Calculations on YRh₂In (Fm3̄m, cubic) with r2SCAN yield a shear modulus of 59 GPa and a Young's modulus (Y) of 156 GPa.
With r2SCAN+rVV10, we obtain for zinc-blende BeSe (F-43m) a shear modulus of 57 GPa and a Young's modulus (Y) of 139 GPa.
Calculations on MnBi (manganese bismuthide) (P6₃/mmc, hexagonal) with r2SCAN yield a shear modulus of 24 GPa and a Young's modulus (Y) of 64 GPa.
Calculations on Y₃AlSi₅ (P6̄2m, hexagonal) with PBEsol yield a shear modulus of 28 GPa and a Young's modulus (Y) of 77 GPa.
With r2SCAN, we obtain for RaInO₃ (Pm3̄m, cubic) a shear modulus of 40 GPa and a Young's modulus (Y) of 106 GPa.
With r2SCAN, we obtain for CuTiO₃ (copper(II) titanate) (P1̄, triclinic) a shear modulus of 64 GPa and a Young's modulus (Y) of 165 GPa.
Calculations on Ti₂CBr₂ (P3̄m1, trigonal) with r2SCAN+D4 yield a shear modulus of 35 GPa and a Young's modulus (Y) of 88 GPa.
With r2SCAN, we obtain for ThMgAsN (P4/nmm, tetragonal) a shear modulus of 42 GPa and a Young's modulus (Y) of 106 GPa.
With r2SCAN, we obtain for Zr₄BeB₃N₂ (R3m, rhombohedral) a shear modulus of 175 GPa and a Young's modulus (Y) of 419 GPa.
Calculations on Cs₄VSe₄ (I4₁/acd, tetragonal) with r2SCAN yield a shear modulus of 8 GPa and a Young's modulus (Y) of 22 GPa.
With r2SCAN, we obtain for Al₂S₃ (dialuminum trisulfide) (R3̄c, rhombohedral) a shear modulus of 60.4 GPa and a Young's modulus (Y) of 152 GPa.
Calculations on CaTiNiPtBi₂ (I2₁2₁2₁, orthorhombic) with r2SCAN yield a shear modulus of 46 GPa and a Young's modulus (Y) of 118 GPa.
Calculations on Zn₄Sn₂SeS₃Cl₈ (Pm, monoclinic) with r2SCAN+rVV10 yield a shear modulus of 13 GPa and a Young's modulus (Y) of 33 GPa.
Calculations on Mg3VS4 (Pm-3m) with r2SCAN+rVV10 yield a shear modulus of 60 GPa and a Young's modulus (Y) of 145 GPa.
Calculations on Rb₃As₉P₂ (Pbcn, orthorhombic) with r2SCAN+rVV10 yield a shear modulus of 3 GPa and a Young's modulus (Y) of 9 GPa.
With r2SCAN+D4, we obtain for TiSe7 (P21/m) a shear modulus of 18 GPa and a Young's modulus (Y) of 44 GPa.